First-principles data

* tetragonal ordered Cs0.5Rb0.5SnBr3 (P4/mmm), +3% biaxial (100) strain at constant perpendicular cell length: PBE (remark: doubtful) energy relative to the unstrained cell 10.12 meV/atom
* monoclinic Ta-W compound TaW6 (C2/m), biaxial ε∥ = -3.6%, (001) plane: CHGNet 0.3.0 (machine-learned potential) energy relative to the unstrained cell 28.16 meV/atom, mean in-plane stress, positive in tension -8.225 GPa
* tetragonal Ge2 Nb1 O8 Y1 (I-4), uniaxial strain ε = +2% along [100]: PBEsol energy relative to the unstrained cell 3.284 meV/atom, uniaxial stress, positive in tension 5.274 GPa
* trigonal Cd1 S4 Se2 Zn5 (P3m1), uniaxial strain ε = +0.8% along [1-100]: Stillinger-Weber (force field) energy relative to the unstrained cell 0.395 meV/atom, uniaxial stress, positive in tension 0.741 GPa
* monoclinic Ge2 Hf1 N4 (Cc), biaxial ε∥ = +0.5%, (100) plane: SevenNet-0 (machine-learned potential) energy relative to the unstrained cell 0.565 meV/atom, mean in-plane stress, positive in tension 1.481 GPa
* orthorhombic In-Bi compound InBi (Pmmn), biaxial ε∥ = -3%, (001) plane: PET-OMAD-S (machine-learned potential) energy relative to the unstrained cell 13.69 meV/atom, mean in-plane stress, positive in tension -1.675 GPa
* Cd6Se5Te (Cm), +2.25% biaxial strain in the (010) plane: PBEsol energy relative to the unstrained cell 5.981 meV/atom, mean in-plane stress, positive in tension 1.593 GPa
* GeSi9 (R3m), -0.75% biaxial strain in the (0001) plane: Tersoff (force field) energy relative to the unstrained cell 1.520 meV/atom, mean in-plane stress, positive in tension -1.614 GPa
* w-AlN, biaxial ε∥ = -0.75%, (0001) plane: revPBE+D3(BJ) energy relative to the unstrained cell 1.740 meV/atom, mean in-plane stress, positive in tension -3.562 GPa
* NiSi2 (Fm-3m), +2% biaxial strain in the (111) plane: GFN1-xTB (tight binding) energy relative to the unstrained cell 4.394 meV/atom, mean in-plane stress, positive in tension 2.146 GPa
* TiSe2, sheet, -1.2% biaxial strain in its plane: PET-OMat-S (machine-learned potential) energy relative to the unstrained cell 2.417 meV/atom, mean in-plane stress, positive in tension -0.944 N/m
* 2H-AlP, biaxial ε∥ = -1.2%, (11-20) plane: MACE-MPA-0+D3(BJ) (machine-learned potential) energy relative to the unstrained cell 3.053 meV/atom, mean in-plane stress, positive in tension -1.994 GPa
* antiperovskite Na3OI, biaxial ε∥ = +1.2%, (001) plane: RPBE energy relative to the unstrained cell 0.938 meV/atom, mean in-plane stress, positive in tension 0.565 GPa
* ordered W0.5Mo0.5Se0.5STe0.5, two-dimensional crystal, uniaxial Δa/a0 = +1.6% at fixed transverse dimensions, with a the shortest lattice vector: PBEsol energy relative to the unstrained cell 2.823 meV/atom, uniaxial stress, positive in tension 1.902 N/m
* monoclinic ordered Ge1.5Si1.5N4 (C2), uniaxial strain ε = +2.4% along [001]: MACE-MPA-0 (machine-learned potential) energy relative to the unstrained cell 3.734 meV/atom, uniaxial stress, positive in tension 4.671 GPa
* Be2Hf2AlSb (P-6m2), +1.6% biaxial strain in the (0001) plane, other dimensions held: PET-OMAD-S (machine-learned potential) energy relative to the unstrained cell 6.448 meV/atom, mean in-plane stress, positive in tension 3.821 GPa